{"compound": "the reaction Al(CH3CH(CH2)CH3)2(Me-amd)* → Al(CH3CH(CH2)CH3)2* + Me-amd* on Al/Ir-terminated IrAl(110)", "system": "Me-amd: N,N'-dimethylacetamidinate", "method": "optB88-vdW//rev-vdW-DF2", "remark": "this method puts whole depositions too far uphill", "reaction energy (each species adsorbed separately) [eV]": -0.06}
{"compound": "atomic H adsorbed on Al/Ni-terminated NiAl(110) precovered with 0.6 Ni(Cp) per nm²", "system": "supercell area of 1.64 nm²", "method": "optB88-vdW//rev-vdW-DF2", "remark": "the same calculation in rev-vdW-DF2 missed its lab check on clean surfaces; the clean surface's cell may differ in width", "change in adsorption energy from the clean surface (positive if weaker) [eV]": -0.05}
{"compound": "α-cristobalite SiO2(101) with 4.9 NH2 per nm²", "system": "inhibitor layer of butanethiol (bound by BuSH + NH2* → C4H9S* + NH3), 1.63 nm² cell", "method": "optB88-vdW//r2SCAN+rVV10", "remark": "r2SCAN+rVV10 missed its lab check on layers' densities and losses; the slab has a lower form; this layer may not form", "reaction energy per added molecule (from 0 to 0.6 per nm²) [eV]": -0.32, "reaction energy per added molecule (from 0.6 to 1.2 per nm²) [eV]": -0.34, "reaction energy per added molecule (from 1.2 to 1.8 per nm²) [eV]": -0.40, "reaction energy per added molecule (from 1.8 to 2.5 per nm²) [eV]": -0.24, "reaction energy per added molecule (from 2.5 to 3.1 per nm²) [eV]": -0.40, "reaction energy per added molecule (from 3.1 to 3.7 per nm²) [eV]": -0.45}
{"compound": "H2O uptake by the [Ge(OH)5]⁻ anion in aqueous solution yielding the [Ge(OH)6]²⁻ dianion and H⁺", "method": "PBE0-D3(BJ)/SMD//B3LYP-D4 with 12 explicit outer waters", "remark": "the same calculation in ωB97M-V/SMD missed its lab check; the method's mean absolute error on like measurements is 2.2 log units", "pKa at 25 °C": 11.4}
{"compound": "C1 (CaF2-type) CoSi2 with C substituted on Si sites at the Σ11 (113)[1-10] symmetric tilt grain boundary", "system": "solute coverage of one atom per 0.94 nm²", "method": "r2SCAN meta-GGA", "remark": "not checked against measurements", "segregation energy from a substitutional site in bulk CoSi2 (negative if bound) (most stable site) [eV]": -1.40}
{"compound": "yttrium and titanium co-doped monoclinic Hf0.5Zr0.5O2 (P21/c) on 6.25% and 3.12% of cation sites respectively, with 1.56% of O sites vacant for charge compensation", "system": "zero stress, one Zr15Hf14Y2TiO63 special quasirandom structure (SQS)", "method": "r2SCAN meta-GGA", "mean static permittivity (at fixed strain)": 19.0, "lowest principal static permittivity (at fixed strain)": 16.3, "middle principal static permittivity (at fixed strain)": 19.5, "highest principal static permittivity (at fixed strain)": 21.1}
{"compound": "the gas-phase oxidative addition Ru(CO)3 + Si2H6 → Ru(SiH3)2(CO)3", "method": "CCSD(T)//ωB97X-D3(BJ)", "remark": "the same calculation in ωB97M-V missed its lab check on transition metals' reaction enthalpies", "reaction enthalpy at 298 K [kJ/mol]": -201.9}
{"compound": "zinc-blende InAs", "space_group": "F-43m", "system": "Ge on In's site, charge +1", "method": "DFT (PBEsol)", "remark": "the host's gap nearly or wholly closes in this functional", "stretching force constant between Ge and As (the 4 nearest As) [eV/Å²]": 4.9}
{"compound": "GaN(0001) 2×2 (N adatoms, H-covered)", "system": "reaction InCH3(g) → InCH3* (adsorption of a growth species), 1.05 nm² supercell", "method": "rev-vdW-DF2//r2SCAN+rVV10", "remark": "not checked against measurements; a bond of the slab itself opens", "adsorption energy (negative if bound) [eV]": -1.64}
{"compound": "bare Mo(110) surface", "system": "tricarbonyl(trimethylenemethane)ruthenium adsorbed on a full inhibitor layer of butylphosphonic acid (bound by BuPO3H2 → PC4H10O3* + ½ H2; 5.9 per nm²), less one molecule per cell,, surface cell area 1.54 nm²", "method": "transition-state theory on optB88-vdW//r2SCAN+rVV10", "remark": "not checked against measurements; the reference layer relaxed to a lower form; with estimated vibrations", "log10 of the rate constant of molecular desorption in s⁻¹ (150 °C)": 12.4}
{"compound": "otherwise clean Si(001)-2×1, with its top two layers of Ge", "system": "reaction Cl* + H* → HCl(g) (recombinative desorption) at neighbouring atoms of two dimers in one row (Ge-Cl and Ge-H), 2.36 nm² supercell", "method": "HSE06-D3(BJ)//r2SCAN+rVV10", "remark": "r2SCAN+rVV10 missed its lab check on barriers; a state with two lone dangling bonds may have a lower, spin-polarized form", "activation barrier [eV]": 1.24, "overall barrier (largest rise from any state to a later one, desorption included) [eV]": 1.66}
{"compound": "a-InGaZnO4 model prepared by cooling at 3 K/ps", "system": "O atom (bonded to 1 In, 1 Ga and 1 Zn; 3.57 Å from the defect) at interstitial H (charge +1; as a hydroxyl; nearest metals Zn at 2.3 Å, In at 2.7 Å, In at 2.7 Å, In at 2.8 Å and Zn at 3.0 Å)", "method": "LAK on r2SCAN geometries", "remark": "such values missed their lab check; a learned potential made the glass", "quadrupole coupling C_Q of ¹⁷O [MHz]": 4.30}
{"compound": "amorphous multicomponent oxide with In, Ga and Zn cations in a mole ratio of 3:1:2", "system": "Zn atom (neighbours O at 1.92, 2.00, 2.10, 2.14 and 2.21 Å; nearest metal Ga at 2.97 Å), quenched structure 1, no defects", "method": "r2SCAN meta-GGA", "remark": "not checked against measurements; a learned potential made the glass", "initial-state Zn 1s binding-energy shift (relative to its element's mean in the defect-free film) [eV]": -0.45}
{"compound": "neutral Cr atom interacting with a neutral In atom in vacuum", "system": "lowest-energy electronic solution found, interaction potential in units of the bare nucleus–nucleus Coulomb energy", "method": "scalar-relativistic r2SCAN", "remark": "not checked against measurements", "screening function (1.2 Å apart)": 0.00484, "screening function (1.3 Å apart)": 0.00348, "screening function (1.4 Å apart)": 0.00249, "screening function (1.5 Å apart)": 0.00178, "screening function (1.6 Å apart)": 0.00127, "screening function (1.8 Å apart)": 0.000592}
{"compound": "hexagonal Ru", "space_group": "P63/mmc, #194", "system": "substitutional Pd solute on the Ru site at the (0001) growth fault (I1)", "method": "r2SCAN meta-GGA", "Bader charge of Pd (on the site nearest the fault plane) [e]": -0.28, "distance from Pd to its nearest atom (on the site nearest the fault plane) [Å]": 2.691, "Bader charge of Pd (far from the fault) [e]": -0.28, "distance from Pd to its nearest atom (far from the fault) [Å]": 2.669, "relaxation volume (far from the fault) [Å³]": 1.2}
{"compound": "4H-SiC", "system": "molybdenum substituting for carbon (MoC), 4H structure, orientationally averaged, 1×10²⁰ neutral defects per cm³, molybdenum relaxed away from the hexagonal carbon site, resembling an interstitial-vacancy complex", "method": "HSE06 (partly with r2SCAN force constants) + T-matrix and Boltzmann transport", "remark": "the same calculation in r2SCAN missed its lab check; from a small supercell, whose images affect the defect strongly", "lattice thermal conductivity at 300 K (free paths limited by boundaries to 20 nm) [W/(m K)]": 21.1, "lattice thermal conductivity at 300 K (free paths limited by boundaries to 100 nm) [W/(m K)]": 38.1, "lattice thermal conductivity at 300 K (free paths limited by boundaries to 1000 nm) [W/(m K)]": 62.1}
{"compound": "Ta(N(CH3)2)3N adsorbed on N-terminated ε-TaN(10-11)", "method": "rev-vdW-DF2", "net Bader charge on the adsorbate [e]": -0.63, "work function change on adsorption (one adsorbate per 1.96 nm²) [eV]": -0.71, "highest harmonic wavenumber of the adsorbate [cm-1]": 3029}
{"compound": "gas-phase reaction P(tBu)3 → P(tBu)2 + tBu", "method": "a collision-limit estimate on r2SCAN-D4//PBE0-D3(BJ)", "remark": "not checked against measurements", "log10 of an upper bound on the high-pressure rate constant in s⁻¹ (200 °C)": 1.7, "log10 of an upper bound on the high-pressure rate constant in s⁻¹ (300 °C)": 5.1, "log10 of an upper bound on the high-pressure rate constant in s⁻¹ (400 °C)": 7.6}
{"compound": "the gas-phase reaction BCl3(OMe2) → BCl3 + Me2O", "method": "ωB97M-V//PBE0-D3(BJ)", "remark": "this method missed its lab check", "bond dissociation enthalpy at 298 K [kJ/mol]": 54.9, "Gibbs energy of reaction at 298 K and 1 bar [kJ/mol]": 7, "Gibbs energy of reaction at 500 K and 1 bar [kJ/mol]": -26, "Gibbs energy of reaction at 700 K and 1 bar [kJ/mol]": -58}
{"compound": "cubic diamond (C)", "system": "gold on a lattice site (AuC), charge state 0, 3 unpaired spins, defect concentration 1e20 cm⁻³", "method": "PBEsol (partly with r2SCAN force constants) + T-matrix and Boltzmann transport", "remark": "the same calculation in r2SCAN missed its lab check; leaves out scattering by the defect's spin or reorientation; from a small supercell, whose images affect the defect strongly", "lattice thermal conductivity at 300 K (free paths limited by boundaries to 20 nm) [W/(m K)]": 64.1, "lattice thermal conductivity at 300 K (free paths limited by boundaries to 100 nm) [W/(m K)]": 175, "lattice thermal conductivity at 300 K (free paths limited by boundaries to 1000 nm) [W/(m K)]": 330}
{"compound": "baddeleyite-type HfO2", "system": "aluminum substituting for hafnium (AlHf), total spin moment of 1 μB in the 0 charge state and 0 μB in the -1 charge state", "method": "r2SCAN meta-GGA", "remark": "the same atoms are lower as another defect; from an extrapolated curve; such values missed their lab check", "relaxation energy (charge 0, from the geometry of charge -1) [eV]": 0.73, "Huang Rhys factor (charge 0, from the geometry of charge -1)": 26}
{"compound": "bare Cu(111)", "system": "ordered monolayer of the sulfonic acid C10H5F17O3S (R-SO3H → RSO3* + ½ H2, R = 1H,1H,2H,2H-perfluorodecyl), 3.64 molecules per nm², 2 per cell", "method": "BEEF-vdW on rev-vdW-DF2 geometries", "remark": "this kind of calculation missed its lab check; such changes were mostly too negative", "change in work function on coating [eV]": 1.05}
{"compound": "dissociative electron attachment to gas-phase Ru(O2CH)3 producing Ru(O2CH)2⁻ and O2CH", "method": "B2GP-PLYP-D3(BJ)//ωB97X-D3(BJ)", "remark": "not checked against measurements; a ground state's spin is unsure", "thermochemical threshold energy at 0 K [eV]": 1.94}
{"compound": "wurtzite AlN:Hf with 12.5% cation-site substitution and 4.17% of cation sites vacant for charge compensation", "system": "zero stress, one Al40Hf6N48 special quasirandom structure (SQS)", "method": "HSE06 hybrid DFT", "remark": "not checked against measurements", "lattice constant a [Å]": 3.183, "lattice constant c [Å]": 4.952}
{"compound": "amorphous Al2O3 surface with an OH density of 7.2 nm⁻²", "system": "reaction [C6H6N]* + MoCl5 → Cl* + [C6H6N]MoCl4 at a full inhibitor layer of aniline (bound by aniline + OH* → C6H6N* + H2O; 4.5 per nm²), less one molecule per cell,, supercell area 1.11 nm², p_gas = 10 Pa", "method": "transition-state theory on HSE06-D3(BJ)//r2SCAN+rVV10", "remark": "not checked against measurements; from a constrained structure, not a true saddle; one patch of a glass that a learned potential made; the slab has a lower form; with estimated vibrations", "log10 of the net rate per site in s⁻¹, ignoring competing reactions (250 °C)": 3.4, "log10 of the net rate per site in s⁻¹, ignoring competing reactions (400 °C)": 2.2, "log10 of the net rate per site in s⁻¹, ignoring competing reactions (550 °C)": 1.4}
{"compound": "amorphous multicomponent oxide with In, Ga and Zn cations in a mole ratio of 2:3:1", "system": "O atom (bonded to 2 In and 1 Ga; 2.12 Å from the defect) at an O vacancy (charge +2; the missing O was bonded to 1 In and 2 Ga; nearest metals In at 2.2 Å, Ga at 2.2 Å, Ga at 2.3 Å, In at 3.4 Å and Zn at 3.4 Å)", "method": "r2SCAN meta-GGA", "remark": "not checked against measurements; a learned potential made the glass; without the cell's charged background, about 0.2 eV higher per unit of positive charge; with the core hole its sign may differ", "initial-state O 1s binding-energy shift (relative to its element's mean in the defect-free film) [eV]": 0.31, "initial-state O 1s binding-energy shift (relative to the same atom without the defect) [eV]": 0.48}
{"compound": "benzaldehyde adsorbed on amorphous Si3N4 with 4.3 NH2 and 4.3 NH per nm²", "system": "0.86 intact molecules per nm²", "method": "HSE06-D3//r2SCAN+rVV10", "remark": "not checked against measurements; one small patch, and a learned potential made the glass; the surface is metastable, as it has a lower form; at best metastable, as a reacted form is lower in r2SCAN+rVV10", "adsorption energy (negative if bound) [eV]": -0.87}
{"compound": "reaction IrF6* + Si* → IrF5* + SiF* on Si-terminated IrSi(011) (axes b < a < c)", "method": "rev-vdW-DF2", "remark": "this method missed its lab check; the path may rise further; only an estimate, as no saddle converged; further bonds break past the saddle", "activation barrier from the separately adsorbed reactants [eV]": 0.33}
{"compound": "amorphous multicomponent oxide with In, Ga and Zn cations in a mole ratio of 4:2:3", "system": "O atom (of a hydroxyl; neighbours Zn at 2.02 Å (which has 4 O), In at 2.21 Å (6 O), Zn at 2.26 Å (5 O); H at 0.970 Å; 0.97 Å from the defect) at interstitial H (charge +1; as a hydroxyl; nearest metals Zn at 2.5 Å, Zn at 2.7 Å, Zn at 2.8 Å, In at 2.9 Å and Ga at 3.6 Å), spectral broadening 1 eV, measured ZnO peak used as the energy calibration standard", "method": "r2SCAN with a full core hole", "remark": "such values missed their lab check; a learned potential made the glass", "onset of the O K-edge absorption (where the cross-section reaches 0.25 Mb) [eV]": 533.28, "centroid of the O K-edge absorption (over 528 to 548 eV) [eV]": 539.35, "peak energy of the O K-edge absorption (1st of 2 peaks) [eV]": 536.2, "peak energy of the O K-edge absorption (2nd of 2 peaks) [eV]": 540.6}
{"compound": "polar orthorhombic (Pca21) Hf0.5Zr0.5O2 with La on 12.5% of the cation sites, Si on 6.25% of the cation sites and compensating vacancies on 3.12% of the O sites", "system": "stress-free, one quasi-random Hf13Zr13La4Si2O62 cell", "method": "r2SCAN+rVV10", "mean Born effective charge of La [e]": 4.24, "mean Born effective charge of Hf [e]": 5.13, "mean Born effective charge of Zr [e]": 5.28, "mean Born effective charge of Si [e]": 3.73, "mean Born effective charge of O [e]": -2.58}
{"compound": "near-interface O vacancy in SiO2/Si(001)", "system": "0.2 Å into the Si from interface 2, Si coordination 2", "method": "HSE06 hybrid DFT", "remark": "one site in one model; one charge is only metastable; this method missed its lab check; includes rebonding", "vertical level above valence band of Si (charge +1 to 0) [eV]": 0.66, "relaxation energy after the vertical transition (charge +1 to 0) [eV]": 1.78, "mass-weighted displacement ΔQ between the charge states (+1/0) [amu^½ Å]": 9.9}
{"compound": "Al_6 on bare Si(100)-p(2×2) with tilted (buckled) dimers", "system": "unreacted adsorbed state", "method": "rev-vdW-DF2", "remark": "the same calculation in r2SCAN+rVV10 missed its lab check; the flat form isn't level", "energy of the heaped or upright form less the flat-lying form [eV]": 1.25}